Computed values

Crystal	Space group	System	Functional	Remark	Result
hydroxylated (101) surface of α-cristobalite SiO2, 4.9 OH nm⁻², all single silanols	-	reaction O-Zr(C5H5)(NMe2)2* + NH3 → O-Zr(C5H5)(NH2)(NMe2)* + HNMe2 (co-reactant's ligand exchange; following O-H* + ZrCp(NMe2)3 → O-Zr(C5H5)(NMe2)2* + HNMe2; the grafted Zr is bonded to one O of the surface), 1.63 nm² surface cell	rev-vdW-DF2//r2SCAN+rVV10	r2SCAN+rVV10 missed its lab check on barriers; a barrierless path may exist; a higher saddle may lie on the way; a lower path may exist; other bonds change too	barrier height with respect to an intermediate 1.25 eV; ΔETS with reactants at infinite separation as reference -0.04 eV; reverse activation barrier with an intermediate as starting state 0.29 eV; energetic span of the reaction path, desorption included (largest rise from any state to a later one) 1.53 eV
clean TiN(100) versus amorphous SiO2 with a surface OH density of 4.1 per nm²	-	initial uptake of (2,4-dimethylpentadienyl)(ethylcyclopentadienyl)ruthenium after the inhibitor trimethoxy(propyl)silane (100 Pa; a full layer wherever it stays), partial pressure of the precursor: 10 Pa	transition-state theory on r2SCAN+rVV10 (no better than guessing on published processes)	this method missed its lab check on sticking probabilities; first steps on ideal surfaces, not a film's selectivity; one patch of a glass that a learned potential made; the limits are for a further step that takes 1 s or no time; the slab has a lower form; this approach missed its lab check on selectivity; uptake on SiO2 is rough; uptake on TiN(100) may be too high	log₁₀ of uptake rate on TiN(100) over SiO2 (lower limit, 150 °C) -35.8; log₁₀ of uptake rate on TiN(100) over SiO2 (lower limit, 250 °C) 0.0; log₁₀ of uptake rate on TiN(100) over SiO2 (lower limit, 350 °C) -2.7; log10(r_TiN(100)/r_SiO2) upper bound (150 °C) -28.1; log10(r_TiN(100)/r_SiO2) upper bound (250 °C) 2.6; log10(r_TiN(100)/r_SiO2) upper bound (350 °C) 1.1
bare Co(0001)	-	C atom (in C2H5; bonded to 3 H and C) of reacted GaEt3 (split into C4H10Ga (on Co) and C2H5 (on Co)), coverage 1.19 per nm²	r2SCAN on r2SCAN+rVV10 geometries	other products may be lower	ground-state Bader charge of C -0.02 e; Q_Bader of C (final state, incl. core-hole charge) -1.11 e; adsorbate's uptake of Bader electrons in response to core ionisation (overstates the charge transfer) 0.57
surface reaction CH2OH* → HCHO* + H* on the Ni-terminated δ-Ni2Si(100) surface (axes b < a < c)	-	-	optB88-vdW//rev-vdW-DF2	not checked against measurements	energy change of the surface reaction, each species adsorbed on its own -0.09 eV
gas-phase ion-pair formation e⁻ + AlMe3(SMe2) → AlMe3⁻ + Me2S⁺ + e⁻	-	-	B2GP-PLYP-D3(BJ)//ωB97X-D3(BJ)	not checked against measurements	thermochemical onset at 0 K 9.38 eV
perovskite CaTiO3 with 1 Ga for Ti and 1 interstitial H in 8 formula units	-	lowest arrangement found, stress-free, space group P1, pseudocubic axes a ≤ b ≤ c	PBEsol	the same calculation in r2SCAN+rVV10 missed its lab check; the cell is polar, so this may be a frozen ferroelectric's response	frequency of the a-polarised soft phonon 103 cm⁻¹; soft-mode frequency ωs in the b direction 75 cm⁻¹; wavenumber of the soft transverse optical phonon polarised along c 57 cm⁻¹; ratio of the soft-mode dielectric strength to the ionic permittivity along a 0.27; relative contribution of the soft mode to the lattice dielectric constant along b 0.32; c-axis soft-mode contribution normalized to the c-axis ionic dielectric constant 0.67
reaction SiH2N(CH3)2* → N(CH3)2* + SiH2* on Si/Ti-terminated C54-TiSi2(131) (axes a < b < c)	-	-	optB88-vdW//rev-vdW-DF2	not checked against measurements	energy change of the surface reaction, each species adsorbed on its own 0.03 eV
gaseous MoCl(NCMe)	-	name: (acetonitrile)chloromolybdenum	ωB97X-D3(BJ)	a ground state's spin is unsure	energy of zero-point vibrations 1.306 eV; lowest harmonic vibrational frequency 45 cm⁻¹; highest harmonic vibrational frequency 3168 cm⁻¹
Cu at the coincidence interface of Ru(0001) with Ti-terminated TiN(111)	-	one solute atom per 1.01 nm², matched at 16:13 surface cells, rotated by 13.9°, TiN strained by 0.3% and 0.3%	r2SCAN	not checked against measurements; an idealized interface, with no sites tried inside the TiN; the conductor would break within itself first	E_seg^FS, solute from a bulk substitutional site in Ru to the Ru fracture surface (negative = binding) -0.83 eV
trigonal Hg7Rb2	P-3m1	r2SCAN-relaxed structure	r2SCAN + Boltzmann transport with a constant relaxation time	this method missed its lab check on Hall coefficients for a constant mean free path	low-field Hall coefficient R0 for H ∥ a at T = 295 K -3.51 ×10⁻¹⁰ m³/C; RH (ordinary, B → 0, B ∥ c, T = 295 K, negative if electron-like) 5.25 ×10⁻¹⁰ m³/C; direction-averaged ordinary low-field Hall coefficient RH at 295 K (negative for electrons) -0.592 ×10⁻¹⁰ m³/C
c-boron phosphide	-	substitutional copper on the boron site	r2SCAN with HSE06 band edges	less sure for a partly filled d or f shell; may be too deep; this method missed its lab check	E(0/+) - E_VBM 0.44 eV; E_CBM - E(0/+) 1.52 eV
gas-phase reaction Ti(MeCp)(OiPr)3 → Ti(MeCp)(OH)(OiPr)2 + propene	-	-	ωB97M-V//PBE0-D3(BJ)	not checked against measurements	enthalpy of reaction at 298 K 73.6 kJ/mol; reaction Gibbs free energy at 298 K and 1 bar 20 kJ/mol; reaction Gibbs free energy at 500 K and 1 bar -20 kJ/mol; reaction Gibbs free energy at 700 K and 1 bar -60 kJ/mol